Q: What does PBE0-D3(BJ) on r2SCAN+rVV10 geometries give for the reaction Si-Si + NH3 → Si-NH2 + H-Si of one molecule with one Si-Si bond in silicon-rich hydrogenated amorphous silicon nitride (SiN:H) with 13% H (modelled as Si52N56H16) (mean over 3 typical bonds) (remark: barely checked against measurements; the glass is a bond-switching model; probably about 0.2 eV too low, to judge by coupled cluster on molecules; many such bonds gave no path; at some sites a higher saddle may lie on the way)?
A: The E(TS) − E(free molecule) − E(empty glass) is 2.34 eV.

Q: What does PBE0-D3(BJ) on r2SCAN+rVV10 geometries give for the reaction Si-Si + H2S → Si-SH + H-Si of one molecule with one Si-Si bond in Si40C44H60 model of a-SiC:H at 42 at% H (minimum encountered when sampling such bonds) (remark: barely checked against measurements; the glass is a bond-switching model; probably about 0.2 eV too low, to judge by coupled cluster on molecules)?
A: The E(TS) − E(free molecule) − E(empty glass) is 0.91 eV.

Task: estimate the r2SCAN on r2SCAN+rVV10 geometries result for the reaction Hf-O + H2 → Hf-H + H-O of one molecule with one Hf-O bond in amorphous La2Hf2O7 (at one 2.15 Å bond picked for a low transition state and for a low product, with the attacked Hf bonded to 6 O, and the leaving O to 2 Hf and 2 La at angles of 90°, 123° and 126° to the bond) (remark: barely checked against measurements; a learned potential made the glass; other bonds change too; probably about 0.2 eV too low, to judge by coupled cluster on molecules; the search is unsure in glasses with a metal; the energy may include a settling of the glass).
Answer: E(TS) − E(free molecule) − E(empty glass) 0.66 eV

Task: estimate the rev-vdW-DF2 on r2SCAN+rVV10 geometries result for the reaction Ge-S + H2 → Ge-H + H-S of one molecule with one Ge-S bond in GeS2 with an amorphous structure (average of 3 typical bonds) (remark: barely checked against measurements; a learned potential made the glass; probably about 0.2 eV too low, to judge by coupled cluster on molecules).
Answer: E(TS) − E(free molecule) − E(empty glass) 1.93 eV and reaction barrier measured from the molecule's most stable state beside the bond 1.89 eV

Task: estimate the r2SCAN+rVV10 result for the reaction Se-Se + HCl → Se-Cl + H-Se of one molecule with one Se-Se bond in amorphous As2Se3 (at one 2.35 Å bond picked for a low transition state and for a low product, with the attacked Se bonded to 1 Se and 1 As, and the leaving Se to 1 Se and 1 As at an angle of 92° to the bond) (remark: barely checked against measurements; a learned potential made the glass; probably about 0.2 eV too low, to judge by coupled cluster on molecules; the highest of 2 saddles).
Answer: E(TS) − E(free molecule) − E(empty glass) 0.68 eV and reaction barrier measured from the molecule's most stable state beside the bond 0.56 eV

Q: What does r2SCAN on r2SCAN+rVV10 geometries give for the reaction Si-C + CH3OH → Si-OCH3 + H-C of one molecule with one Si-C bond in non-crystalline SiBCN with 8 atom % H (represented by Si28B24N54C8H10) (cleavage of one 1.82 Å bond selected for a low-lying TS, attacked Si coordinated to 3 N and 1 C, departing C to 1 B and 2 Si at 106° and 133° relative to the cleaved bond) (remark: barely checked against measurements; the glass is a bond-switching model; other bonds change too; this glass's gap and easiest reactions may be those of defects; probably about 0.2 eV too low, to judge by coupled cluster on molecules; the attacked bond doesn't fully break; counted from a lower form of the glass)?
A: The E(TS) − E(free molecule) − E(empty glass) is 0.36 eV.

Task: estimate the r2SCAN on r2SCAN+rVV10 geometries result for the reaction P=O + H2 → P(H)-OH of one molecule with one P=O bond in borophosphosilicate glass with three B and two P to 14 Si (modelled as Si28B6P4O75) (at one 1.46 Å bond picked as typical, with the attacked P bonded to 4 O, and the double bond's O to 1 P) (remark: barely checked against measurements; the glass is a bond-switching model; probably about 0.2 eV too low, to judge by coupled cluster on molecules).
Answer: E(TS) − E(free molecule) − E(empty glass) 2.23 eV and reaction barrier measured from the molecule's most stable state beside the bond 2.24 eV

Task: estimate the r2SCAN+rVV10 result for the reaction W-O + HBr → W-Br + H-O of one molecule with one W-O bond in WO3 with an amorphous structure (minimum encountered when sampling such bonds) (remark: barely checked against measurements; a learned potential made the glass; its cells are open ones, with large voids; probably about 0.2 eV too low, to judge by coupled cluster on molecules; the search is unsure in glasses with a metal; the molecule may have easier ways to react; the attacked bond doesn't fully break).
Answer: E(TS) − E(free molecule) − E(empty glass) -0.23 eV

Q: What does r2SCAN+rVV10 give for the reaction Al-O + H2 → Al-H + H-O of one molecule with one Al-O bond in Al2SiO5 with an amorphous structure (average of 3 typical bonds) (remark: barely checked against measurements; a learned potential made the glass; probably about 0.2 eV too low, to judge by coupled cluster on molecules; the search is unsure in glasses with a metal; many such bonds gave no path; at some sites the attacked bond doesn't fully break; at some sites a higher saddle may lie on the way)?
A: The E(TS) − E(free molecule) − E(empty glass) is 2.62 eV.

Q: What does HSE06-D3(BJ)//r2SCAN+rVV10 give for the etch step Cl(g) → Cl (on the site's own Ge), with none of the surface's bonds parted, though Ge-Ge is stretched to 3.0 Å (the first reaction of Cl• near the Ge-Si dimer bond of (*Ge)2(*SiCl)GeCl) on (100)-(2×1) Si0.5Ge0.5 with one Cl on each dimer atom (site Ge initially bonded to Cl (2.16 Å), Ge (2.44 Å), Ge (2.45 Å) and Si (2.47 Å), 1.22 nm² cell) (remark: this method missed its lab check on barriers; another bond may react more easily; its electronic state is in doubt; one random arrangement of the alloy; semilocal DFT tends to lower or remove radicals' barriers; the etchant has already bound at the start; the saddle may be that of another motion; without the halogen atom's spin-orbit coupling)?
A: The energy of the transition state relative to the isolated reactants is -0.95 eV.

Q: What does RPBE//r2SCAN+rVV10 give for the reaction O-Co(acac)2* + H2O → O-Co(OH)(acac)* + Hacac (co-reactant's ligand exchange; following O-H* + Co(acac)3 → O-Co(acac)2* + Hacac; the grafted Co is bonded to one O and one OH of the surface) on α-cristobalite SiO2(101) with 4.9 single silanols per nm² (1.63 nm² cell) (remark: r2SCAN+rVV10 missed its lab check on barriers; a lower path may exist; a spin crossing wasn't calculated; a structure isn't fully relaxed)?
A: The apparent activation energy (TS relative to the separated reactants) is 0.61 eV.